Computed values

crystal; symmetry; functional; surface energy [J/m2]
Nb4Fe4Si7(301); I4/mmm, No. 139; r²SCAN; 2.28
La2C(10-17); R-3m, No. 166; r2SCAN+rVV10; 0.81